First-principles data

Formula  Space group  Case  Method  Remark  (4-/2-) charge transition level above the VBM [eV]  (4-/2-) charge transition level below the CBM [eV]
hafnia  Pca2_1  Cr_Hf  r2SCAN with HSE06 band edges  less sure for a partly filled d or f shell; a charge may not be stable; the carriers may be the host's own; the host's gap may be too narrow; this method missed its lab check  5.86  0.23